Computed values

| Formula | Symmetry | System | Theory | Remark | Result | lab value |
|---|---|---|---|---|---|---|
| Ca$_{2}$PCl | R$\bar{3}$m, No. 166 | - | HSE06, on r2SCAN's cells | - | pressure coefficient of the HSE06 band gap -87.1 meV per GPa | - |
| MgZr$_{3}$Cu$_{4}$ | Im$\bar{3}$m, No. 229 | - | GGA-PBE | - | rigidity modulus 41 GPa; elastic modulus (E) 109 GPa | - |
| Mg(OH)$_{2}$·H$_{2}$O | C2, No. 5 | - | r2SCAN+D3 | - | energy relative to competing phases 28 meV/atom | - |
| NaCrS2 | R3m | - | r²SCAN | the magnetic order is undecided | net magnetization 0.75 μB per atom | - |
| MnThI$_{6}$ | R3, No. 146 | - | r2SCAN+rVV10 | - | volume 40.9 Å³ per atom | - |
| Ba$_{2}$GeSe$_{4}$ | P2$_{1}$/m, No. 11 | - | r²SCAN | - | net magnetization 0.00 μB per atom | - |
| SiO$_{2}$ | P$\bar{4}$2$_{1}$m, No. 113 | start: r²SCAN | GW (G₀W₀@r2SCAN) | - | computed E$_{gap}$ 9.83 eV | SiO2 (amorphous, fused silica): band gap 9.0 eV (298 K) |
| ThRu3B2 | P6/mmm | - | r²SCAN | - | formation energy from the elements -0.55 eV atom⁻¹ | - |
| CoSb3 | Im-3 | - | r²SCAN | - | formation energy from the elements -0.14 eV atom⁻¹ | formation enthalpy -16 kcal/mol (single crystal, 298 K) |
| GeTe$_{2}$ | I$\bar{4}$2d, No. 122 | - | HSE | - | computed minimum direct band gap 1.59 eV | - |
| Sm$_{4}$Fe$_{3}$PdO$_{12}$ | P2$_{1}$/c, No. 14 | - | r²SCAN | - | energy relative to competing phases 28 meV/atom | - |
| alpha-Be$_{3}$N$_{2}$ | - | - | diffusion Monte Carlo on cohesion (with LDA's fixed nodes, against r2SCAN) | - | change in cohesive energy on going from DFT to diffusion QMC -0.23 eV atom⁻¹ | - |
| Li6GeCN2 | Imm2 | - | HSE | - | computed E$_{gap}$ 2.50 eV | - |
| KCdBi | P4/nmm, No. 129 | - | r2SCAN+rVV10 | - | rigidity modulus 12 GPa; elastic modulus (E) 31 GPa | - |
| RbBaNbO$_{4}$ | P$\bar{3}$m1, No. 164 | - | GGA-PBE | - | volume 20.4 Å³ per atom | - |
| Tl$_{2}$HfCl$_{6}$ | Fm$\bar{3}$m, No. 225 | - | HSEsol | - | formation energy from the elements -1.65 eV atom⁻¹ | - |